an isolated pair of neutral K and V atoms, lowest electronic state found, head-on collision, by centre-of-mass energy
functional: scalar-relativistic LDA
remark: not checked against measurements
distance of closest approach (at 1000 eV): 0.4792 Å
distance of closest approach (at 3000 eV): 0.319 Å

the reaction CHCHCHCHCC* + O* → CCHCHCHCC* + OH* on Mo(111)
functional: r2SCAN+rVV10//rev-vdW-DF2
remark: the same calculation in rev-vdW-DF2 missed its lab check
activation barrier from the separately adsorbed reactants: 0.71 eV

AgCdSb in F4̄3m, at the r2SCAN equilibrium geometry
functional: r2SCAN + SOC + Boltzmann transport with a constant mean free path
remark: the same calculation in r2SCAN missed its lab check; without dispersion, so weakly bound layers or chains may lie too far apart; the mean Hall coefficient's sign depends on the scattering that is assumed
ordinary weak-field Hall coefficient at 295 K (negative if electron-like): -0.704 ×10⁻¹⁰ m³/C

antiparallel bilayer HfS₂ sliding from AbC AcB to AbC BaC stacking, biaxial strain ε = -4%, site order: bottom to top, uppercase = anion
functional: optB86b-vdW
remark: the same calculation in r2SCAN+rVV10 missed its lab check; sensitive to the choice of valence shells
width of a shear domain wall (Frenkel-Kontorova model): 4.94 nm

amorphous Al2O3 with 7.2 F per nm², HfCl4 adsorbed, 1.11 nm² cell
functional: transition-state theory on optB88-vdW//r2SCAN+rVV10
remark: not checked against measurements; includes a rearrangement of the surface; one patch of a glass that a learned potential made; the slab has a lower form
Arrhenius activation energy of molecular desorption (250 °C): 1.30 eV
log10 of the rate constant of molecular desorption in s⁻¹ (150 °C): 2.4
log10 of the rate constant of molecular desorption in s⁻¹ (250 °C): 5.4
log10 of the rate constant of molecular desorption in s⁻¹ (350 °C): 7.4
log10 of the rate constant of molecular desorption in s⁻¹ (450 °C): 8.8

crystalline InAs (F-43m) containing 6.25 Zn_In impurities per hundred In sites (1.1×10²¹ cm⁻³), neutral dopants in a periodic supercell, undoped r2SCAN+rVV10 lattice parameters
functional: r²SCAN
remark: the same calculation in HSE06 missed its lab check
change from spin-orbit coupling in the optical effective mass (undoped host with as many holes in rigid bands): 20 %

4H-SiC, complex of a titanium-for-silicon substitution and a vacant carbon site (Ti_Si–Va_C), at the h site of C and the k site of Si, spin moment 1 μB in charge state -1 and 0 μB in charge state -2
functional: r2SCAN + one-dimensional multiphonon theory with HSE06 coupling
remark: depends on where the coupling is taken; such values missed their lab check badly, and real capture can be far faster
direct multiphonon capture cross-section at 300 K (electron capture at charge -1): 2.3e-18 cm²

bare W(110) surface, HfCl4 adsorbed on a full inhibitor layer of (dimethylamino)dimethyl(octyl)silane (bound by SiMe2(nOct)(NMe2) → SiC11H26N* + CH3*; 1.3 per nm²), supercell area 1.48 nm², p_gas = 10 Pa
functional: transition-state theory on optB88-vdW//r2SCAN+rVV10
remark: not checked against measurements; it binds more strongly between the inhibitors; rates may be too high at low temperature; with estimated vibrations
log10 of the equilibrium fractional coverage by the intact molecule, ignoring reactions (250 °C): -6.2

a-Si:H with 10 at.% H (H₁₂Si₁₀₈ model), reaction Si-H + H2 → Si-H + H2 of one molecule with one Si-H bond, attack on Si at one representative 1.5 Å bond, its nearest-neighbour distances being 1.50 Å to H and 2.38, 2.39 and 2.41 Å to Si, with the outgoing H attached to 1 Si
functional: PBE0-D3(BJ) on r2SCAN+rVV10 geometries
remark: barely checked against measurements; a learned potential made the glass; other bonds change too; some cells of the glass have a lower form; probably about 0.2 eV too low, to judge by coupled cluster on molecules
transition-state energy (relative to the free gas and the empty glass): 2.41 eV

Ag–O₂CH bond cleavage in gas-phase Ag(O₂CH)
functional: PBE0-D3(BJ)//ωB97X-D3(BJ)
remark: not checked against measurements
bond dissociation energy at 0 K: 2.87 eV

breakup of the free negative ion ScOCl⁻ into ScO and Cl⁻ fragments
functional: ωB97M-V//ωB97X-D3(BJ)
remark: not checked against measurements
dissociation energy at 0 K: 2.50 eV

adsorbate-free monoclinic HfO₂(1̄11), one impact of a neutral 35 eV Ar atom, incident along the normal, aimed at a point 0.1 Å from the highest Hf atom, on a line that passes 1.69 Å from O at the top and 0.10 Å from Hf 0.9 Å below the top, slab at 0 K
functional: r2SCAN molecular dynamics
remark: not checked against measurements; one trajectory, not a mean
number of the slab's bonds left broken: 0.00

solution-phase equilibrium [Cu(C₆H₅N₃)(H₂O)₅]²⁺ ⇌ [Cu(C₆H₄N₃)(H₂O)₄]⁺ + H⁺ + H₂O (solvent: water), ligand, in any protonation state: benzotriazole
functional: PBE0-D3(BJ)/SMD//B3LYP-D4 with no outer waters and a literature proton hydration energy
remark: the same calculation in ωB97M-V/SMD missed its lab check; the method's mean absolute error on like measurements is 4.1 log units; a structure keeps a stray imaginary mode
pKa at 25 °C: 3.8

amorphous SiO₂ slab terminated with OH at an areal density of 4.1 nm⁻², etch step (*O)3SiF + H2S(g) → (*O)2SiF(SH) + *OH (H2S breaking the Si-O back bond), at the Si atom initially bonded to one F (1.58 Å) and three O (1.60, 1.61, 1.63 Å), 1.63 Å bond cleaved, 1.45 nm² surface cell
functional: HSE06-D3(BJ)//r2SCAN+rVV10 with a ωB97M-V cluster correction
remark: r2SCAN+rVV10 missed its lab check on barriers; one patch of a glass that a learned potential made; one site of one small amorphous model; the reference surface relaxed to a lower form; the surface is metastable, as it has a lower form
activation barrier (from the adsorbed state): 2.11 eV
transition-state energy (relative to the separated reactants): 1.66 eV
reverse barrier: 2.01 eV
overall barrier (largest rise from any state to a later one): 2.11 eV

HF on Ru(0001) bearing a (2×2) quarter layer of O at hcp sites, molecularly adsorbed at 0.99 per nm²
functional: r2SCAN+rVV10
net Bader charge on the adsorbate: -0.01 e
work function change on adsorption: -0.08 eV

monoclinic ZrO₂, aluminum-for-zirconium substitution (Al_Zr), charge 0, spin 1/2, about C1 symmetry, nucleus: Zr with 7 O at 2.03 to 2.34 Å, 2.34 Å from the atom with the most spin
functional: PBEsol on HSE06 geometries
remark: a lower, rearranged state exists; the isotropic part lacks core polarization
axial ⁹¹Zr hyperfine coupling b (A∥ = a + 2b): 0.45 MHz

O-loss channel forming BiCl⁻ in DEA to gaseous BiOCl
functional: r2SCAN-D4//ωB97X-D3(BJ)
remark: not checked against measurements
thermochemical threshold energy at 0 K: 1.90 eV

CN adsorbate layer on the Si termination of HfSi(210) (axis convention b < c < a), supercell area of 1.07 nm²
functional: r2SCAN+rVV10//rev-vdW-DF2
remark: not checked against measurements; at best metastable in rev-vdW-DF2; lies above a mixture of thinner and denser layers in rev-vdW-DF2
mean formation energy per adsorbate (8.4 per nm², against CH4(g), NH3(g) and H2(g)): 2.86 eV

InP in F4̄3m, under (111)[1̄1̄2] shear, all other stress components relaxed
functional: r²SCAN
stiffness of the softest long-wavelength acoustic wave (at 21% shear strain): 5.3 GPa
stiffness of the softest long-wavelength acoustic wave (at 28% shear strain): 0.6 GPa

the gas-phase reaction CrO2Cl2 → CrO2Cl + Cl
functional: CCSD(T)//PBE0-D3(BJ)
remark: the program warned about an electronic state; a large T1 diagnostic
bond dissociation enthalpy at 298 K: 291.3 kJ/mol

Ru–Au pair (neutral atoms, isolated), lowest electronic state found, head-on collision, vs. center-of-mass energy
functional: scalar-relativistic ωB97M-V
remark: not checked against measurements
distance of closest approach (at 1000 eV): 0.738 Å
distance of closest approach (at 3000 eV): 0.542 Å

borophosphosilicate glass (Si₂₈B₆P₄O₇₅, B:P:Si = 3:2:14), reaction P=O + HF → P(F)-OH of one molecule with one P=O bond, for one 1.45 Å P=O bond chosen for a low-energy transition state, attacked P bonded to 4 O, double-bonded O to 1 P
functional: transition-state theory on r2SCAN+rVV10
remark: not checked against measurements; the glass is a bond-switching model; other bonds change too; may be several orders of magnitude too high; the highest of 2 saddles; rough, as the saddle's unstable mode wasn't resolved; a higher saddle may lie on the way; no tunnelling or back reaction
log10 of the rate constant in s⁻¹ (once the molecule is beside the bond, 25 °C): -1.3
log10 of the rate per bond in s⁻¹ (in equilibrium with the gas at 1 bar, 25 °C): -1.3

bare Pnma-NiSi(010) (shortest cell edge along b), F atom (in F5Mo; bonded to Mo, and to Si of the surface; one of 2 alike) of reacted MoF6 (split into F4Mo (on Ni and Si) and 2 × F (on Si)), at a coverage of 0.89/nm²
functional: r2SCAN ΔSCF on r2SCAN+rVV10 geometries
remark: its lab check passed, but had no case like this; the thin slab distorts; the surface is metastable, as it has a lower form; other products may be lower
core-level F 1s binding energy (from the Fermi level, calibrated to one measured line): 685.07 eV

diamond (C), substitutional palladium impurity (Pd_C), q = +1, 1 unpaired spin
functional: HSE06
remark: rough, as its spin state depends on the k-points
on-site force constant of Pd (softest direction): 36.7 eV/Å²
on-site force constant of Pd (intermediate direction): 36.7 eV/Å²
on-site force constant of Pd (stiffest direction): 46.5 eV/Å²

GaN:In (16.7 cat%), layered hexagonal structure with the layers fixed flat, relaxed lattice parameters and positions (zero stress), one Ga₄₀In₈N₄₈ SQS, no configurational averaging
functional: GGA-PBEsol
remark: not checked against measurements
energy relative to the wurtzite phase: 439.3 meV per formula unit

Al(C2H5)3 adsorbed on Al/Co-terminated CoAl(110)
functional: optB88-vdW//rev-vdW-DF2
remark: the same calculation in rev-vdW-DF2 missed its lab check; some starts fell apart, so it may be short-lived
adsorption energy (negative if bound): -1.68 eV
formation energy (against Al(s), CH4(g) and H2(g)): 2.52 eV

amorphous In-Ga-Zn-O (In:Ga:Zn = 1:3:6), Zn atom (bonded to 4 O; 3.46 Å from the defect) at an O vacancy holding one H (charge -1; as H on metal; the missing O was bonded to 1 In, 1 Ga and 2 Zn; nearest metals Ga at 1.9 Å, Zn at 2.0 Å, Zn at 2.3 Å, In at 2.9 Å and Zn at 3.5 Å)
functional: r²SCAN
remark: not checked against measurements; a learned potential made the glass; it may ionize in a larger cell; metals trap two of the electrons, and in HSE06 such forms are almost never as stable as charge +1; without the cell's charged background, about 0.2 eV higher per unit of positive charge; with the core hole its sign may differ
initial-state Zn 1s binding-energy shift (relative to its element's mean in the defect-free film): 0.20 eV
initial-state Zn 1s binding-energy shift (relative to the same atom without the defect): 0.10 eV

InGaZnO4 in P2/m, Hf on In's site next to a vacancy of Ga, Ga and Zn ordered in rows, charge -1, spin 1/2, on the In site with 6 O at a mean 2.19 Å, about C1 symmetry, nucleus: Ga with 5 O at 1.80 to 2.17 Å, 2.17 Å from the atom with the most spin
functional: r2SCAN on HSE06 geometries
remark: the isotropic part lacks core polarization; in a test radical the isotropic part was over 25% off the all-electron value
isotropic ⁶⁹Ga hyperfine coupling a: -44.2 MHz
axial ⁶⁹Ga hyperfine coupling b (A∥ = a + 2b): -1.05 MHz

splitting of AlH(CH₃)₂Br* into AlH(CH₃)Br* and CH₃* on Al-terminated γ-TiAl(110)
functional: harmonic transition-state theory on rev-vdW-DF2
remark: this method missed its lab check on barriers; further bonds break past the saddle
log10 of the backward rate constant in s⁻¹ (300 °C, per site at unit coverages): 8.8

Ca-doped wurtzite ZnO with Ca on 8.33% of cation sites, (0001) film, -2% biaxial strain, one Zn₄₄Ca₄O₄₈ SQS, single-domain
functional: r²SCAN
remark: not checked against measurements
elastic constant C11: 199 GPa
elastic constant C12: 129 GPa
elastic constant C13: 118 GPa
elastic constant C33: 228 GPa
elastic constant C44: 31 GPa

gas-phase ligand exchange Ir(hfac)(CO)2 + AlH3 → IrH(CO)2 + AlH2(hfac), hfac: hexafluoroacetylacetonate
functional: r2SCAN-D4//ωB97X-D3(BJ)
remark: not checked against measurements
transition-state enthalpy at 298 K (relative to the separated reactants, singlet path, step 1 of 2): -27.7 kJ/mol

LuCoC₂ in Amm2, c > b > a
functional: RPBE + Boltzmann transport with electron-phonon scattering
remark: the same calculation in r2SCAN missed its lab check
phonon-limited resistivity at 295 K (along a): 25.5 μΩ cm
phonon-limited resistivity at 295 K (along b): 76.4 μΩ cm
phonon-limited resistivity at 295 K (along c): 48.7 μΩ cm
phonon-limited resistivity at 295 K (from the conductivity's mean over directions): 41.2 μΩ cm
electron mean free path at 295 K, as ρλ over the phonon-limited resistivity: 4.81 nm